Calculated properties

Task: estimate the PBEsol result for the PtPdGeSi (100) surface in Pmn21 (film thickness 3.6 Å).
Answer: ⟨dNN⟩ 2.420 angstrom, film thickness measured between the outermost atomic centers 2.894 angstrom and shortest interatomic distance 2.381 angstrom

Task: estimate the PBEsol result for the HgIn2 (100) surface in I4/mmm (film thickness 8.6 Å).
Answer: ⟨dNN⟩ 3.136 angstrom, film thickness measured between the outermost atomic centers 6.898 angstrom and shortest interatomic distance 3.099 angstrom